Computed values

Task: estimate the DFT (PBE) result for the (0001) face of Hf$_{3}$Sb (P6$_{3}$/mmc) (10.3 Å film).
Answer: surface energy γ 1.11 J m-2

Q: What does DFT (r2SCAN) give for the (100) face of ordered GaP$_{0.5}$As$_{0.5}$ (Pmn2$_{1}$) (3.9 Å film) (remark: doubtful: it includes the strain energy of another functional's geometry)?
A: The surface energy γ is 0.63 J m-2.

Task: estimate the PBE+D3(BJ) result for substitutional cadmium on the silver site (site 1 of 3) in Ag$_{3}$Cu$_{3}$Sn$_{2}$ (Pm) (16.7% Cd).
Answer: D(E) averaged from about 0.4 eV below to about 0.4 eV above E$_{F}$ 0.244 states/eV per atom

Task: estimate the PET-OMat-S (machine-learned potential) result for CoNiAsP (Pmm2).
Answer: maximum phonon frequency at Γ (simulation cell) 355.4 cm-1

Q: What does PW91 give for the (001) surface of pyrite FeS2 (Pa-3) (5.3 Å film) (remark: doubtful)?
A: The ionization potential is 4.92 eV.

Task: estimate the DFT (PBEsol) result for ordered TiPtGe$_{0.5}$Si$_{0.5}$ (R3m).
Answer: lowest zone-center optical phonon frequency (negative if imaginary) 89.61 cm-1

Q: What does DFT (PBE) give for a neutral Pd vacancy in HfPd2 (I4/mmm) (under +2.4% of biaxial strain in the (001) plane, 27-atom cell)?
A: The mean outward displacement of first-shell atoms from the defect site is -0.009 Å and the largest host-atom relaxation distance is 0.140 Å.

Q: What does DFT (r2SCAN) give for YSc2Al3N6 (Cm)?
A: The m$_{h}$* (harmonic average over directions) is 0.833 m₀ and the mixing energy relative to YSc$_{5}$N$_{6}$ and YAl$_{5}$N$_{6}$ in the C2/m structure is 103.8 meV per atom.

Task: estimate the Stillinger-Weber (force field) result for the (11-20) surface of CdHgS2 (R3m) (10.5 Å film).
Answer: surface energy γ 0.79 J m-2

Task: estimate the r²SCAN+D3(BJ) result for substitutional arsenic on the selenium site (site 6 of 6) in SnPt$_{3}$S$_{2}$Se$_{6}$ (P3m1) (1 in 24).
Answer: D(E) averaged from about 0.4 eV below to about 0.4 eV above E$_{F}$ 0.149 states/eV per atom

Task: estimate the DFT (PBEsol) result for substitutional vanadium on the hafnium site in HfTi$_{2}$N$_{3}$ (I4/mmm) (1 in 5).
Answer: lattice parameter a 3.038 Å, unit-cell parameter c 12.87 Å, ⟨d⟩ from the doped site to its 6 NNs 2.119 Å and volume change per atom -2.193 %

Q: What does MACE-MPA-0 (machine-learned potential) give for HfPtSi$_{2}$ (Pmc2$_{1}$) (remark: doubtful: it relaxed to a cell whose proportions differ from the given one's by over 8%)?
A: The VRH shear modulus G is 49.61 GPa, the aggregate Young's modulus Y (VRH) is 131.2 GPa, the Poisson's ratio from the Hill-averaged bulk and shear moduli is 0.323, the polycrystalline P-wave velocity is 4.189 km/s, the polycrystalline transverse sound velocity is 2.144 km/s and the Θ$_{D}$ (elastic) is 280.7 K.

Task: estimate the SCAN result for substitutional nitrogen on the oxygen site in ZnO (F-43m) (6.25% N).
Answer: calculated largest energy gap near the Fermi level 0.816 eV and calculated energy gap between occupied and unoccupied states 0.000 eV
In the lab, undoped ZnO (zinc blende, F-43m) shows a band gap of 3.27 eV.

Q: What does DFT (PBEsol) give for the (010) face of Ba$_{2}$LaNbO$_{6}$ (C2/m) (6.1 Å film)?
A: The calculated bandgap energy is 2.73 eV.

Q: What does DFT (r2SCAN) give for the (010) face of Hf$_{2}$NbTi$_{2}$C$_{5}$ (Imm2) (8.9 Å film)?
A: The calculated bandgap energy is 0.00 eV.

Q: What does HSE06@PBE give for the (100) face of KAuS (Cmcm) (9.4 Å film)?
A: The ionization potential is 4.95 eV.